Simulation summary

At the PET-OMat-S (machine-learned potential) level, NbSi₅C₆ (P3m1, #156) shows a minimum optical phonon frequency ω_min at the Γ point (imaginary modes negative) of 84.23 cm^-1. At the r2SCAN level, KLiGeF6 (P312) shows a minimum optical phonon frequency ω_min at the Γ point (imaginary modes negative) of 91.23 cm^-1, an orientationally averaged electronic relative permittivity ε_r,∞ of 1.854, a n_avg (long-wavelength limit, mean over directions) of 1.362 and a birefringence (n_e − n_o) of -0.013. According to PBEsol, Ba₄AuGa (P4/mmm, #123) has a minimum optical phonon frequency ω_min at the Γ point (imaginary modes negative) of 19.73 cm^-1, a ρ_ph(300 K) in the ab plane of 64.91 μΩ·cm, a phonon-limited electrical resistivity ρ_c at 300 K of 173.9 μΩ·cm, an electron-phonon interaction constant lambda of 0.608 and an electron mean free path at 300 K of 2.733 nm. At the PBEsol level, Sc2Ni2Ga (Immm) shows a minimum optical phonon frequency ω_min at the Γ point (imaginary modes negative) of 111.5 cm^-1.